First-principles data

When CuBePI (space group #25) (at 1 gigapascals) is calculated with PBEsol, the density of states within about 0.2 eV of the Fermi energy is 0.290 states/eV per atom and the average band velocity magnitude at EF is 4.697 10⁵ m/s.
When Pr3ZnC (space group #221) (in the Pr3CdC lattice) is calculated with PBE, the density of states within about 0.2 eV of the Fermi energy is 4.140 states/eV per atom, the DOS spin polarization near EF is 76.14 % and the maximum atom-resolved spin moment is 1.986 μB.
When ordered W0.25Mo0.75 (space group #10) ((001) in-plane biaxial strain of +3%) is calculated with PBEsol, the density of states within about 0.2 eV of the Fermi energy is 0.586 states/eV per atom, the E(ε) − E(0) is 38.00 meV per atom and the average in-plane stress (tensile positive) is 12.94 GPa.
We ran PBEsol on MnVO2S2 (space group #6) (at 8 gigapascals) and found that its density of states within about 0.2 eV of the Fermi energy is 0.586 states/eV per atom, its DOS spin polarization near EF is -41.39 % and its maximum atom-resolved spin moment is 2.192 μB.
When Ta3Ge2Si4 (space group #5) is calculated with PBEsol, the density of states within about 0.2 eV of the Fermi energy is 0.378 states/eV per atom.
We ran LDA (VWN) on IrCo2Ag (space group #123) (in the TaCo2Ag lattice) and found that its density of states within about 0.2 eV of the Fermi energy is 1.536 states/eV per atom, its average band velocity magnitude at EF is 2.359 10⁵ m/s, its DOS spin polarization near EF is -67.81 % and its maximum atom-resolved spin moment is 1.814 μB.
In the lab, unstrained SrRuO3 (perovskite, Pnma) shows an ordered moment of 1.4 μB (for Ru, neutron diffraction). When SrRuO3 (space group #221) (in the SrHfO3 lattice) is calculated with SCAN, the density of states within about 0.2 eV of the Fermi energy is 0.292 states/eV per atom, the DOS spin polarization near EF is -57.10 % and the maximum atom-resolved spin moment is 1.613 μB.
When WC-type TaC (space group P-6m2) (at 3 GPa) is calculated with r2SCAN, the density of states within about 0.2 eV of the Fermi energy is 0.764 states/eV per atom and the average band velocity magnitude at EF is 3.898 10⁵ m/s.